Calculations on MgScB4 (space group Immm, No. 71) with DFT (LDA) (remark: doubtful: it includes the strain energy of another functional's geometry) yield a ΔH_mix relative to MgB2 (P6/mmm) and ScB2 (P6/mmm) of 6.799 meV/atom.